DFT results

compound, space group, case, theory, remark, result
In2Ga2AlN5, #8, "Ga_i^×, 30-atom cell, from the pure elements", vdW-DF-cx, doubtful: it includes the strain energy of another functional's geometry, formation energy E_f 6.55 eV
Pt5AlSi, #123, "Cd_Al, 1 in 4", BLYP, doubtful: it includes the strain energy of another functional's geometry, substitution energy E_sub 1.95 eV
LaIr6Sn4, #187, "v_Sn^× (9-fold site), 33-atom cell, from the pure elements", PET-OMAD-S (machine-learned potential), -, formation energy E_f 1.21 eV
K2Se5, C2/m, "neutral Se vacancy (5-fold site), 28-atom cell, K-rich", PET-MAD-S 1.6 (machine-learned potential), -, formation energy E_f -0.46 eV
RuIr3(110) surface, #123, 7.6 Å film, r²SCAN, -, mean nearest-neighbor separation 2.594 Å; height difference between the highest and lowest nuclei in the film 5.592 Å; smallest interatomic separation 2.563 Å
Sr14CaMg, #123, "v_Sr^× (site 2 of 5), 32-atom cell, from the pure elements", HSE06, doubtful: it includes the strain energy of another functional's geometry, formation energy E_f 0.97 eV
Si13C, Imm2, "neutral Si vacancy (site 4 of 7), 28-atom cell", PBEsol, doubtful, net spin magnetic moment per cell 0.227 μ_B; largest atomic spin magnetic moment 0.017 μ_B
Ga2Al2PAs3, #25, -, HSE06, -, volume 22.2 Å³ per atom
YPdAl5, #123, "Zn_Pd, 1 in 4", SG4, -, DOS within ~0.4 eV of E_F 0.331 states/eV per atom
Ti8SnGeN4O2, #44, -, HSEsol, -, volume 11.2 Å³ per atom
CoPtF6(10-10) surface, #148, 4.3 Å film, r²SCAN, -, work function Φ 7.76 eV
V3PtN(100) surface, #12, 13.2 Å film, HSE06, -, work function Φ 4.90 eV
KVS2O8, R-3, "neutral S vacancy, 36-atom cell", HSE06, -, theoretical HOMO-LUMO energy gap ΔE_HL 0.556 eV; net spin magnetic moment per cell 4 μ_B; largest atomic spin magnetic moment 1.893 μ_B
AgInBi, #216, "Ag_In^×, 24-atom cell, from the pure elements", PBEsol, doubtful, formation energy E_f 0.30 eV
NaNCO, #160, "P_N, 1 in 8", r2SCAN+rVV10, doubtful: it includes the strain energy of another functional's geometry, substitution energy E_sub 2.40 eV
Mg5STe4(100) surface, #119, 4.5 Å film, r²SCAN, "doubtful: the cells may differ in a second way, such as a distortion that only some of them made, so their differences needn't come from the stated change", ionization energy 5.80 eV